First-principles data

rev-vdW-DF2//r2SCAN+rVV10 gives the etch step (*N)2(*NH)SiF + HCl(g) → (*N)(*NH)SiClF + *NH (HCl breaking the Si-N back bond (to *N)) on amorphous Si3N4 substrate covered with NH2 at 4.3 per nm² and NH at 4.3 per nm² (Si site, starting coordination 1 F (1.61 Å) + 3 N (1.70, 1.78, 1.82 Å), rupture of the 1.78 Å bond, lateral cell area 1.16 nm²) (remark: r2SCAN+rVV10 missed its lab check on barriers; a higher saddle may lie on the way; its edge-sharing tetrahedra may be unusually reactive; one patch of a glass that a learned potential made; one site of one small amorphous model; the saddle covers only part of the step; the surface is metastable, as it has a lower form) a TS energy relative to isolated reactants of 0.35 eV and a backward barrier of 1.03 eV.